Simulation summary

According to r²SCAN, Bi₄Nb₈Ta₁₄K (space group #123) has a volume of 21.4 Å³ per atom.